Simulation summary

r2SCAN meta-GGA predicts that Rb$_{2}$TaMnF$_{6}$ (Fm$\bar{3}$m) (remark: doubtful: the gap is so narrow that the bands may be crossed or inverted) has a calculated band gap of 0.1 eV. SCAN predicts that WAlO$_{4}$ (P2$_{1}$/c) has a calculated band gap of 0.0 eV. evGW@r2SCAN predicts that KCdTlCl$_{6}$ (P312) has a calculated band gap of 5.7 eV. AM05 predicts that Y2NiAg (Amm2) (+6.75% shear strain between [001] and [100]) has a calculated band gap of 0.0 eV. r2SCAN meta-GGA gives Ca$_{2}$Ru$_{2}$GaSi (P4mm) a calculated band gap of 0.0 eV. HSE06 hybrid DFT gives HfZr$_{2}$Pt$_{3}$In$_{3}$ (Amm2) a calculated band gap of 0.0 eV. sX-LDA predicts that NaLi$_{2}$LaSb$_{2}$ (P$\bar{3}$m1) has a calculated band gap of 0.3 eV. HSE06 hybrid DFT gives In$_{3}$BP$_{4}$ (Amm2) a calculated band gap of 0.7 eV.